Simulation summary

With r2SCAN+rVV10//rev-vdW-DF2, we obtain for the dissociation of an adsorbed C6 chain into 2 adsorbed CCC fragments on the Ir(211) surface (chain-C6: a chain of bare carbon atoms) (remark: the same calculation in rev-vdW-DF2 missed its lab check; a much lower path may exist) an ETS − EIS, with the adsorbed reactant as initial state of 2.13 eV.
Calculations on a Zn atom (bonded to 3 O and 1 H; to 4 O without the defect; 1.72 Å from the defect) at an O vacancy holding one H (charge -1; as H on metal; the missing O was bonded to 1 In, 1 Ga and 2 Zn; nearest metals Ga at 1.9 Å, Zn at 2.0 Å, In at 2.2 Å, Zn at 2.7 Å and Ga at 3.5 Å) in amorphous InGaZnO4 of low density (5.53 g/cm³) with LAK on r2SCAN geometries (remark: such values missed their lab check; a learned potential made the glass; it may ionize in a larger cell; metals trap two of the electrons, and in HSE06 such forms are almost never as stable as charge +1; the sign means little, as η is near 1) yield a C_Q(⁶⁷Zn) of 17.1 MHz.
With PBEsol, we obtain for Rh_3 on monolayer h-BN (no reaction with the surface) (remark: the same calculation in r2SCAN+rVV10 missed its lab check) an energy of the heaped or upright form less the flat-lying form of -0.25 eV.
With r2SCAN+rVV10, we obtain for a single Rh adatom at a B step (with a triangular microfacet), with Mg in every second site of its edge, of Rh(111) (remark: the adatom is metastable, as it's lower once it enters or rearranges the surface; the slab's magnetism may be an artefact; the added element's arrangement is assumed) an energy at the lower step edge relative to the terrace of -0.812 eV.